DFT results

Calculations on Zn$_{2}$Ir$_{4}$NbHf [P4/mmm, tetragonal] with HISS yield a density of states within about 0.2 eV of the Fermi energy of 0.213 states/eV per atom.
With PBEsol, we obtain for CdAuSn [F-43m] (on the lattice of AgAuSn) a minimum optical phonon frequency ω$_{min}$ at the Γ point (imaginary modes negative) of 127.3 cm-1, an electron-phonon coupling parameter of 0.340 and a mean free path l$_{e}$ of conduction electrons at 300 K of 17.67 nm.
With r²SCAN+D3(BJ), we obtain for LiTeO3F [C2/m] a formation energy of -1.44 eV per atom.
Calculations on La3YBi4 [Cmmm] with HSE06 yield a formation energy of -1.26 eV per atom.